First-principles data

amorphous InZnO_x (In/Zn = 1/1), O atom (neighbours In at 2.15 Å (which has 5 O), In at 2.21 Å (6 O), In at 2.26 Å (6 O), In at 2.45 Å (5 O)), non-defective cell, melt-quench realization 2, spectrum broadened by 1 eV, photon energies calibrated using the experimental ZnO peak by r²SCAN with a full core hole (remark: not checked against measurements; a learned potential made the glass) → O K-edge absorption cross section at the 1st of 2 peaks 0.99 Mb, oxygen K-edge photoabsorption cross section at peak 2 of 2 0.95 Mb